Calculations on Cl9 Fe2 Tl3 (P-3m1) with r²SCAN+U+rVV10 yield a largest local moment of 3.96 Bohr magnetons, a μ_0M_s of 0.00 T and an energy gain of the FM state over the most stable alternative spin configuration of -83 meV per magnetic atom.
Calculations on Cs1 F6 Rb1 Tl2 (R3) with r2SCAN yield a net spin moment of 0.00 μB/atom.